Simulation summary

1. Cu2CdGeTeSe3 [Cm]: r²SCAN+rVV10 occupation n_3d per Cu atom 9.8, mean energy of the filled copper 3d states measured from the valence band edge -2.13 eV, occupation n_4d per Cd atom 10, mean energy of the filled cadmium 4d states measured from the valence band edge -9.08 eV, occupation n_4s per Ge atom 1.4, mean energy of the filled germanium 4s states measured from the valence band edge -10.02 eV
2. barium aluminum oxide BaAl4O7 [Pnma]: r²SCAN occupation n_5p per Ba atom 5.9, mean energy of the filled barium 5p states measured from the valence band edge -10.54 eV, occupation n_3p per Al atom 0.7, mean energy of the filled aluminum 3p states measured from the valence band edge -3.03 eV, occupation n_2p per O atom 5.3, mean energy of the filled oxygen 2p states measured from the valence band edge -1.99 eV
3. rubidium actinium tantalum oxide Rb2AcTa2O7 [I4/mmm]: r²SCAN occupation n_4p per Rb atom 5.9, occupied Rb 4p band centre relative to EF -13.57 eV, occupation n_6d per Ac atom 1.0, occupied Ac 6d band centre relative to EF -7.04 eV, occupation n_5f per Ac atom 0.4, occupied Ac 5f band centre relative to EF -6.48 eV
4. strontium chromium neptunium sulfide Sr2CrNpS6 [P2_1/c]: r²SCAN occupation n_3d per Cr atom 4.7, mean energy of the filled chromium 3d states measured from the valence band edge -2.24 eV, occupation n_6d per Np atom 2.7, occupation n_5f per Np atom 4.0, mean energy of the filled neptunium 5f states measured from the valence band edge -1.10 eV, occupation n_3p per S atom 4.8
5. C15H21BrO [P21]: r²SCAN+rVV10 occupation n_4p per Br atom 5.1, mean energy of the filled bromine 4p states measured from the valence band edge -1.76 eV
6. lanthanum palladium antimonide LaPdSb [F-43m]: r²SCAN+rVV10 occupation n_5d per La atom 2.2, mean energy of the filled lanthanum 5d states measured from the valence band edge -2.43 eV, occupation n_4f per La atom 0.2, mean energy of the filled lanthanum 4f states measured from the valence band edge -2.37 eV, occupation n_4d per Pd atom 9.2, mean energy of the filled palladium 4d states measured from the valence band edge -3.22 eV
7. CdSeO4·H2O [P2_1/c]: r²SCAN occupation n_4d per Cd atom 10, mean energy of the filled cadmium 4d states measured from the valence band edge -5.75 eV, occupation n_1s per H atom 0.4, mean energy of the filled hydrogen 1s states measured from the valence band edge -6.72 eV, occupation n_4p per Se atom 1.4, mean energy of the filled selenium 4p states measured from the valence band edge -5.13 eV
8. RhP [Pnma]: r²SCAN occupation n_4d per Rh atom 8.1, occupied Rh 4d band centre relative to EF -3.91 eV, occupation n_3p per P atom 3.4, occupied P 3p band centre relative to EF -5.47 eV
9. RbSeO2F [P2_1/m]: r²SCAN occupation n_4p per Rb atom 6.0, mean energy of the filled rubidium 4p states measured from the valence band edge -8.17 eV, occupation n_4p per Se atom 2.1, mean energy of the filled selenium 4p states measured from the valence band edge -4.32 eV, occupation n_2p per O atom 4.9, mean energy of the filled oxygen 2p states measured from the valence band edge -1.85 eV
10. YAgSe2 [Cm]: r²SCAN occupation n_4d per Ag atom 9.9, mean energy of the filled silver 4d states measured from the valence band edge -3.86 eV, occupation n_4d per Y atom 1.8, occupation n_4p per Se atom 4.8, mean energy of the filled selenium 4p states measured from the valence band edge -3.05 eV
11. CuZnSb2 [P-3m1]: r²SCAN occupation n_3d per Cu atom 9.7, occupied Cu 3d band centre relative to EF -3.63 eV, occupation n_3d per Zn atom 10, occupied Zn 3d band centre relative to EF -7.83 eV, occupation n_5s per Sb atom 1.9, occupied Sb 5s band centre relative to EF -9.40 eV
12. ScZrB4 [P6/mmm]: r²SCAN occupation n_3d per Sc atom 1.8, occupied Sc 3d band centre relative to EF -2.48 eV, occupation n_4d per Zr atom 2.9, occupied Zr 4d band centre relative to EF -3.09 eV, occupation n_2p per B atom 2.5, occupied B 2p band centre relative to EF -3.86 eV
13. CaCrO3 [Pnma]: r²SCAN+U occupation n_3d per Cr atom 4.0, mean energy of the filled chromium 3d states measured from the valence band edge -3.37 eV, occupation n_2p per O atom 5.0, mean energy of the filled oxygen 2p states measured from the valence band edge -3.04 eV
14. C12H10N4O2 [P2_1/c]: r²SCAN+rVV10 occupation n_2p per C atom 2.6, mean energy of the filled carbon 2p states measured from the valence band edge -4.97 eV, occupation n_1s per H atom 0.7, mean energy of the filled hydrogen 1s states measured from the valence band edge -6.03 eV, occupation n_2p per O atom 4.6, mean energy of the filled oxygen 2p states measured from the valence band edge -3.12 eV
15. MgGe(PO4)2 [C2/m]: r²SCAN occupation n_4s per Ge atom 0.6, mean energy of the filled germanium 4s states measured from the valence band edge -9.90 eV, occupation n_4p per Ge atom 1.0, mean energy of the filled germanium 4p states measured from the valence band edge -6.92 eV, occupation n_3p per P atom 1.1, mean energy of the filled phosphorus 3p states measured from the valence band edge -5.67 eV
16. Zr2AsTe2 [R-3m]: r²SCAN+rVV10 occupation n_4d per Zr atom 3.0, occupied Zr 4d band centre relative to EF -2.94 eV, occupation n_4s per As atom 1.5, occupied As 4s band centre relative to EF -11.86 eV, occupation n_4p per As atom 3.8, occupied As 4p band centre relative to EF -3.99 eV
17. Rh6Ga5Sn intermetallic [Cmmm]: r²SCAN occupation n_4d per Rh atom 8.4, occupied Rh 4d band centre relative to EF -2.98 eV, occupation n_4s per Ga atom 1.0, occupied Ga 4s band centre relative to EF -7.99 eV, occupation n_4p per Ga atom 2.0, occupied Ga 4p band centre relative to EF -4.71 eV
18. La2Rh4Sb3Te [P-4m2]: r²SCAN occupation n_5d per La atom 2.1, occupied La 5d band centre relative to EF -2.51 eV, occupation n_4f per La atom 0.2, occupied La 4f band centre relative to EF -1.73 eV, occupation n_4d per Rh atom 8.5, occupied Rh 4d band centre relative to EF -2.69 eV
19. C13H11NO4 [P-1]: r²SCAN+rVV10 occupation n_2p per N atom 3.6, mean energy of the filled nitrogen 2p states measured from the valence band edge -3.77 eV
20. Fe4GeAs3 [Pm]: r²SCAN occupation n_4s per As atom 1.7, occupied As 4s band centre relative to EF -12.06 eV, occupation n_4p per As atom 3.7, occupied As 4p band centre relative to EF -4.54 eV
21. Rh5Ir4 [I4/mmm]: r²SCAN occupation n_4d per Rh atom 8.1, occupied Rh 4d band centre relative to EF -3.25 eV, occupation n_5d per Ir atom 7.8, occupied Ir 5d band centre relative to EF -3.88 eV
22. LaNb6Sn6 [Immm]: r²SCAN occupation n_5s per Sn atom 1.3, occupied Sn 5s band centre relative to EF -7.52 eV, occupation n_5p per Sn atom 2.7, occupied Sn 5p band centre relative to EF -2.62 eV
23. La4PdAl12 [Im-3m]: r²SCAN occupation n_5d per La atom 2.7, occupied La 5d band centre relative to EF -2.30 eV, occupation n_4f per La atom 0.1, occupied La 4f band centre relative to EF -1.40 eV, occupation n_4d per Pd atom 9.3, occupied Pd 4d band centre relative to EF -3.73 eV
24. Ti6C4Bi [Cmcm]: r²SCAN occupation n_6p per Bi atom 3.7, occupied Bi 6p band centre relative to EF -3.99 eV
25. iron tantalum molybdenum oxide FeTaMoO6 [P4_2nm]: r²SCAN+U occupation n_3d per Fe atom 6.1, mean energy of the filled iron 3d states measured from the valence band edge -3.25 eV, occupation n_5d per Ta atom 2.3, mean energy of the filled tantalum 5d states measured from the valence band edge -5.45 eV, occupation n_4d per Mo atom 3.5, mean energy of the filled molybdenum 4d states measured from the valence band edge -5.01 eV
26. RuPdGa2 intermetallic [P4/mmm]: r²SCAN occupation n_4p per Ga atom 2.0, occupied Ga 4p band centre relative to EF -4.74 eV
27. Sr3O(OH)4 [P-3m1]: r²SCAN+rVV10 occupation n_2p per O atom 5.2, mean energy of the filled oxygen 2p states measured from the valence band edge -1.78 eV, occupation n_1s per H atom 0.3, mean energy of the filled hydrogen 1s states measured from the valence band edge -5.10 eV
28. Ba2La2MgTi3O12 [P-3]: r²SCAN occupation n_5p per Ba atom 5.9, mean energy of the filled barium 5p states measured from the valence band edge -10.01 eV, occupation n_5d per La atom 1.1, mean energy of the filled lanthanum 5d states measured from the valence band edge -2.47 eV, occupation n_4f per La atom 0.2, mean energy of the filled lanthanum 4f states measured from the valence band edge -1.56 eV
29. Rb2PbCoF6 [C2/m]: r²SCAN+U occupation n_3d per Co atom 7.1, mean energy of the filled cobalt 3d states measured from the valence band edge -2.14 eV, occupation n_2p per F atom 5.7, mean energy of the filled fluorine 2p states measured from the valence band edge -3.61 eV
30. Zn2NiSeO6 [C2/c]: r²SCAN+U occupation n_3d per Zn atom 9.9, mean energy of the filled zinc 3d states measured from the valence band edge -5.04 eV, occupation n_3d per Ni atom 8.2, mean energy of the filled nickel 3d states measured from the valence band edge -2.58 eV, occupation n_4p per Se atom 1.4, mean energy of the filled selenium 4p states measured from the valence band edge -7.27 eV
31. LaNiSn3 intermetallic [Pmn2_1]: r²SCAN occupation n_5s per Sn atom 1.5, occupied Sn 5s band centre relative to EF -7.46 eV, occupation n_5p per Sn atom 2.6, occupied Sn 5p band centre relative to EF -2.90 eV
32. Ce3Pt3InSn2 [Amm2]: r²SCAN occupation n_5p per Sn atom 2.7, occupied Sn 5p band centre relative to EF -2.90 eV